Simulation summary

clean rutile SnO₂(110) slab, ordered monolayer of the carboxylic acid C13H26O2 (R-COOH → RCOO* + H*, R = dodecyl, H* on a surface anion), packing density 3.11 molecules/nm², 2 per supercell | rev-vdW-DF2 (remark: not checked against measurements; sensitive to the slab's thickness) | average reaction energy per adsorbate (uncoated surface and gas as reference, negative = favourable) -3.23 eV | reaction energy per unit area relative to the uncoated surface and gas-phase molecules (negative = favorable) -10.0 eV/nm²
clean rutile TiO₂(110) slab, ordered monolayer of the amine C12H27N (R-NH2 → RNH2*, R = dodecyl), packing density 2.61 molecules/nm², 1 per supercell | optB88-vdW on rev-vdW-DF2 geometries (remark: not checked against measurements; sensitive to the slab's thickness) | average reaction energy per adsorbate (uncoated surface and gas as reference, negative = favourable) -2.78 eV
clean nickel (111) surface, ordered monolayer of the carboxylic acid C9H18O2 (R-COOH → RCOO* + ½ H2, R = octyl), packing density 5.5 molecules/nm², 2 per supercell | rev-vdW-DF2 (remark: not checked against measurements) | average reaction energy per adsorbate (uncoated surface and gas as reference, negative = favourable) -1.40 eV | reaction energy per unit area relative to the uncoated surface and gas-phase molecules (negative = favorable) -7.7 eV/nm² | substrate workfunction (WF) before SAM deposition 5.38 eV